{"formula": "VW2", "case": "(001)-oriented film, ~13 Å thick ({110} of the parent cubic lattice)", "xc": "DFT-LDA", "calculated E_gap [eV]": 0.00}
{"formula": "AuI", "sg": "P42/ncm", "case": "Te substituting for I, under +3% of biaxial strain in the (001) plane, 25% Te", "xc": "r²SCAN+D4", "remark": "doubtful: the moment doesn't fit the electron count, so bands are partly filled on this k-mesh", "calculated max. energy gap near E_F [eV]": 1.102, "calculated highest occupied to lowest unoccupied eigenvalue gap [eV]": 0.000}
{"formula": "CdScInO4", "sg": "R3m", "case": "(11-20) slab, 3.5 Å thick film", "xc": "HSE06+D3(BJ)", "VBM depth below vacuum [eV]": 6.97}
{"formula": "MgZn2Te3", "sg": "Imm2", "case": "(100) slab, 6.5 Å thick film", "xc": "DFT-LDA", "remark": "doubtful: it includes the strain energy of another functional's geometry", "specific surface energy [J/m2]": 0.43}
{"formula": "TiMoGe2Si2", "sg": "C2", "case": "(100) slab, 8.4 Å thick film", "xc": "MACE-MPA-0 (machine-learned potential)", "specific surface energy [J/m2]": 1.54}
{"formula": "orthorhombic PtSi", "sg": "Pnma", "case": "neutral Si interstitial, supercell of 32 atoms", "xc": "DFT (PBE)", "maximum change in position of a host atom [Å]": 0.342}
{"formula": "CdSe", "case": "(110)-oriented film, approximately 8 Å thick, with Te on the outermost Se sites", "xc": "PBE+SOC", "remark": "doubtful", "density of states within about 0.2 eV of the Fermi energy [states/eV per atom]": 0.251}
{"formula": "HfN", "sg": "P63/mmc", "xc": "rev-vdW-DF2", "density of states within about 0.2 eV of the Fermi energy [states/eV per atom]": 0.257}
{"formula": "SrHfNb2O8", "sg": "Cm", "xc": "SevenNet-0+D3(BJ) (machine-learned potential)", "volume [Å3/atom]": 13.8}
{"formula": "MgZnAl8Hf2N12", "sg": "Cm", "xc": "HSE06 hybrid DFT", "remark": "doubtful: it includes the strain energy of another functional's geometry", "mixing energy relative to MgAl4HfN6 and ZnAl4HfN6 in the Cm structure [meV/atom]": -0.477}
{"formula": "ferroelectric orthorhombic HfO2", "case": "(100) slab, 7.8 Å thick film", "xc": "DFT (PBEsol)", "electron affinity [eV]": 3.28, "experiment": "HfO2 (phase not stated): electron affinity 2.5 eV"}
{"formula": "rock-salt ZrN", "sg": "Fm-3m", "case": "(110) slab, 9.8 Å thick film", "xc": "SevenNet-0 (machine-learned potential)", "specific surface energy [J/m2]": 2.06}